DFT results

Calculations on the gas-phase dissociation ZrCl4(OH2)⁺ → ZrCl3(OH2)⁺ + Cl with ωB97M-V//ωB97X-D3(BJ) (remark: not checked against measurements) yield a dissociation energy at 0 K of 1.01 eV.
Calculations on the gas-phase dissociation GeH2(CF3)⁺ → GeH2⁺ (as loosely held pieces) + CF3 with ωB97M-V//ωB97X-D3(BJ) (remark: not checked against measurements) yield a dissociation energy at 0 K of 2.46 eV.
Calculations on the RuBr4⁺ + O dissociation channel of the isolated, rearranged RuOBr4⁺ ion with ωB97M-V//ωB97X-D3(BJ) (remark: not checked against measurements) yield a dissociation energy at 0 K of 3.03 eV.
Calculations on the reaction GaI⁺(g) → Ga⁺(g) + I(g) with ωB97M-V//ωB97X-D3(BJ) (remark: not checked against measurements; the ion may have a lower form) yield a dissociation energy at 0 K of 0.18 eV.
With ωB97M-V//ωB97X-D3(BJ), we obtain for the gas-phase dissociation Mo(NtBu)F2⁺ → MoF2⁺ + NtBu (remark: not checked against measurements) a dissociation energy at 0 K of 5.52 eV.
Calculations on the gas-phase dissociation TiCp2Me2⁻ → TiCpMe2 + Cp⁻ with ωB97M-V//ωB97X-D3(BJ) (remark: not checked against measurements) yield a dissociation energy at 0 K of 2.15 eV.
With ωB97M-V//ωB97X-D3(BJ), we obtain for the gas-phase dissociation ZrCl4(NMe3)⁻ → ZrCl3(NMe3)⁻ + Cl (remark: not checked against measurements; a ground state's spin is unsure) a dissociation energy at 0 K of 5.36 eV.
With ωB97M-V//ωB97X-D3(BJ), we obtain for the gas-phase dissociation As(NCO)3⁺ → As(NCO)2 + NCO⁺ (remark: not checked against measurements) a dissociation energy at 0 K of 4.97 eV.
With ωB97M-V//ωB97X-D3(BJ), we obtain for the gas-phase dissociation Mo(iPrCp)2H⁺ (rearranged) → Mo(iPrCp)2⁺ + H (remark: not checked against measurements; a ground state's spin is unsure) a dissociation energy at 0 K of 2.44 eV.
With ωB97M-V//ωB97X-D3(BJ), we obtain for PH3⁺ formation by elimination of neutral GeCl2 from gas-phase GeCl2(PH3)⁺ (remark: not checked against measurements) a dissociation energy at 0 K of 1.52 eV.
Calculations on the gas-phase dissociation BMeI⁺ → BI + CH3⁺ with ωB97M-V//ωB97X-D3(BJ) (remark: not checked against measurements) yield a dissociation energy at 0 K of 6.30 eV.
Calculations on the gas-phase dissociation CuCp(N2)⁻ → Cu(N2) + Cp⁻ with ωB97M-V//ωB97X-D3(BJ) (remark: not checked against measurements; the ion is at best metastable; a ligand is only loosely held, with no true bond) yield a dissociation energy at 0 K of 1.41 eV.